First-principles data

We ran PET-OMAD-S (machine-learned potential) on Al₃AsGaSb₃ (Amm2, orthorhombic) (remark: without LO-TO splitting) and found that its highest phonon wavenumber at q = 0 (without LO–TO splitting) is 347 cm-1.
When AcClS (F-43m, cubic) (-1% biaxial strain in the (111) plane) is calculated with PET-OMat-S (machine-learned potential) (remark: without LO-TO splitting), the highest phonon wavenumber at q = 0 (without LO–TO splitting) is 214 cm-1.
When FTeY (R-3m, rhombohedral) is calculated with HSE06 hybrid DFT (remark: without LO-TO splitting), the highest phonon wavenumber at q = 0 (without LO–TO splitting) is 406 cm-1.
When Br₂CY₂ (R-3m, rhombohedral) (+2.4% shear strain between [11-20] and [0001]) is calculated with PET-MAD-S 1.6+D3(BJ) (machine-learned potential) (remark: without LO-TO splitting), the highest phonon wavenumber at q = 0 (without LO–TO splitting) is 501 cm-1.
We ran r2SCAN meta-GGA on lanthanum palladium silicide (LaPd₂Si) (R-3m, rhombohedral) (remark: without LO-TO splitting) and found that its highest phonon wavenumber at q = 0 (without LO–TO splitting) is 297 cm-1.
When barium cobalt silicide (BaCo₂Si₂) (I4/mmm, tetragonal) is calculated with SevenNet-l3i5 (machine-learned potential) (remark: without LO-TO splitting), the highest phonon wavenumber at q = 0 (without LO–TO splitting) is 359 cm-1.
When lanthanum iridium germanide (LaIrGe) (P4/nmm, tetragonal) is calculated with HSE06 hybrid DFT (remark: without LO-TO splitting), the highest phonon wavenumber at q = 0 (without LO–TO splitting) is 228 cm-1.
When MgPb2SSe2 (P3m1) is calculated with PET-OMat-S (machine-learned potential) (remark: without LO-TO splitting), the highest phonon wavenumber at q = 0 (without LO–TO splitting) is 229 cm-1.
When GaAl3As2Sb2 (P3m1) is calculated with DFT (PBEsol) (remark: without LO-TO splitting), the highest phonon wavenumber at q = 0 (without LO–TO splitting) is 357 cm-1.
We ran DFT (PBEsol) on calcium cadmium copper arsenide (Ca₃Cd₂Cu₂As₄) (P-3m1, trigonal) (-0.75% biaxial strain in the (11-20) plane) (remark: without LO-TO splitting) and found that its highest phonon wavenumber at q = 0 (without LO–TO splitting) is 242 cm-1.
When CSi₃Sn₄ (P3m1, trigonal) is calculated with DFT (PBEsol) (remark: without LO-TO splitting), the highest phonon wavenumber at q = 0 (without LO–TO splitting) is 535 cm-1.
When copper cadmium gallium telluride (CuCd₂GaTe₄) (I-4, tetragonal) is calculated with DFT-LDA (remark: without LO-TO splitting), the highest phonon wavenumber at q = 0 (without LO–TO splitting) is 210 cm-1.